Simulation summary

Within PBE, neutral Sb_Mg in Mg2 Sb2 Sr1 [P-3m1, #164] (supercell size: 30 atoms) is found to have a M_tot per cell of 1 μB and a maximum local spin moment of 0.137 μB.
Within PBE, a neutral As vacancy (8-fold site) in Zr2As3Se [P4mm] (24-atom cell) is found to have a mean outward displacement of first-shell atoms from the defect site of -0.049 Å and a maximum atomic displacement in the host lattice of 0.124 Å.
Neutral Hᵢ in Ge1 Si7 W4 [Amm2, #38] (36-atom cell, μi = μi(pure element)) was studied in PET-MAD-S 1.6 (machine-learned potential), where its formation energy equals 1.40 eV.
GeCSi6 [Cm] was studied in r2SCAN, where its calculated band gap equals 0.00 eV.
Al1 Ga1 In2 N6 Sc2 [Cm, #8] was studied in PET-OMAD-S (machine-learned potential), where its G_VRH equals 60.42 GPa, its Young's modulus (Voigt–Reuss–Hill average) equals 160.0 GPa, its ω_max(Γ) of the simulation cell equals 660.9 cm^-1 and its mixing energy relative to In₂GaAl₃N₆ and In₂GaSc₃N₆ in the P31m structure equals -6.982 meV/atom.
Pt1 Ru1 (11-20) [P-6m2, #187] (9.6 Å thick film) was studied in PBEsol, where its density of states N(E) averaged over approximately EF ± 0.2 eV equals 1.488 states/eV per atom.
Within LDA, Zn_Al in Al2 Li3 [R-3m, #166] (Zn doping level: 12.5%) is found to have a density of states N(E) averaged over approximately EF ± 0.4 eV of 0.225 states/eV per atom.
Within PBEsol, Ge1 O4 Si1 (010) [Cmmm, #65] (12.3 Å thick film) is found to have a valence band maximum below the vacuum level of 7.82 eV.
Neutral Va_Ti (site 1 of 2) in Si8 Ti3 Zr1 [Amm2, #38] (36-atom cell, μi = μi(pure element)) was studied in PET-OMat-S (machine-learned potential), where its formation energy equals 3.18 eV.
As1 Ga1 In1 P1 (11-20) [P3m1, #156] (8.1 Å thick film) was studied in HSEsol, where its calculated band gap equals 2.07 eV.
Ge1 O4 Sn1 [P2₁/c, #14] was studied in PBE0, where its calculated largest eigenvalue gap in the neighborhood of the Fermi level equals 2.931 eV and its calculated highest occupied to lowest unoccupied eigenvalue gap equals 2.931 eV.
Ge2 Ni1 Zr1 (100) [Pmn2₁, #31] (7.8 Å thick film) was studied in PBEsol, where its density of states N(E) averaged over approximately EF ± 0.2 eV equals 0.464 states/eV per atom.